{"compound": "gas-phase reaction Mo(MeCp)(CO)(NO) + Si(NH2)(OSiH3)3 → MoH(NHSi(OSiH3)3)(MeCp)(CO)(NO)", "system": "second reactant: a molecular model of an amino group on oxide; surface modeled: silicon oxynitride", "method": "ωB97X-D3(BJ)", "Hirshfeld charge on the Mo in the first reactant [e]": 0.43, "H-N distance (reacting bond in the second reactant) [Å]": 1.01, "H-N Mayer bond order (reacting bond in the second reactant)": 0.93}
{"compound": "the gas-phase oxidative addition Mo(CO)5 + GeH4 → MoH(GeH3)(CO)5", "method": "ωB97X-D3(BJ)", "Hirshfeld charge on the Mo in the first reactant [e]": 0.27, "Ge-H distance (reacting bond in the second reactant) [Å]": 1.53, "Ge-H Mayer bond order (reacting bond in the second reactant)": 0.96, "Hirshfeld charge on the Ge in the second reactant [e]": 0.24}